Fe6Sn3SiGe2 (P3m1)
functional: DFT (PBEsol)
cell volume per atom: 15.2 A^3/atom

(11-20) HfNbCN surface (R3m), 7.9 Å slab
functional: DFT (PBE)
vacuum work function: 3.45 eV

BaMn2P2, (101)-cut slab, t ≈ 11 Å, outermost P atoms replaced with As
functional: DFT (r2SCAN)
magnetic moment per atom: 0.95 μB/atom

ZnTiSb2 (R3m)
functional: optB88-vdW
remark: doubtful: it includes the strain energy of another functional's geometry
formation energy: 0.01 eV atom⁻¹

GaAlP2 (P-4m2), (100) surface, 17.5 Å film
functional: PBEsol+D3
electron affinity: 4.45 eV

(11-20) 2H-Si0.5Ge0.5 surface, H-terminated 11.9 Å slab
functional: HSE06@PBE
electron affinity: 3.11 eV

ordered Al0.75Ga0.25N (P-43m)
functional: DFT (PBE)
volumetric mass density: 3.929 g/cm³
mean NN distance: 1.914 angstrom
length of lattice vector a: 4.437 angstrom
average bond length from Ga to its 4 closest atoms: 1.968 angstrom
average bond length from Al to its 4 closest atoms: 1.906 angstrom

Pb4SeSTe2 (P2/m)
functional: PW91
computed bandgap energy: 0.43 eV